[PBEsol ΔSCF on r2SCAN+rVV10 geometries] clean Al(111) surface, C atom (in C5H5Co; bonded to H, 2 C and Co; one of 5 alike) of the adsorbed product of the step CoCp2 → Co(C5H5)* + C5H5*, coverage 0.91 per nm² (remark: its lab check passed, but had no case like this; the product may have lower forms): C 1s core-level binding energy relative to EF (calibrated against one experimental peak) = 284.77 eV
[RPBE ΔSCF on r2SCAN+rVV10 geometries] bare Ru(0001), C atom (bonded to H and 2 C, and to 2 Ru of the surface) of intact adsorbed ZrCp(NMe2)3, coverage 0.99 per nm² (remark: its lab check passed, but had no case like this; partly dissociated, with a bond stretched by over 18%): C 1s core-level binding energy relative to EF (calibrated against one experimental peak) = 284.37 eV
[PBEsol ΔSCF on r2SCAN+rVV10 geometries] fluorinated ZnO(10-10) (wurtzite) with F at 11.9 per nm², C atom (bonded to 3 H and C; one of 2 alike) of intact adsorbed acetylacetone (enol), coverage 0.75 per nm² (remark: its lab check passed, but had no case like this; the surface is metastable, as it has a lower form; at best metastable, as a reacted form is lower; a bond of the surface opens): C 1s core ionization energy (relative to the vacuum level of the surface with no adsorbate, calibrated using one experimental peak) = 291.33 eV
[HSE06 ΔSCF on r2SCAN+rVV10 geometries] hydroxylated α-Al₂O₃(0001) (15.3 bridging OH/nm²), C atom (in a molecule with no bond to the surface; bonded to 3 H and C; one of 6 alike) of intact adsorbed W(NtBu)2(NMe2)2, coverage 0.73 per nm² (remark: its lab check passed, but had no case like this): C 1s core ionization energy (relative to the vacuum level of the surface with no adsorbate, calibrated using one experimental peak) = 289.12 eV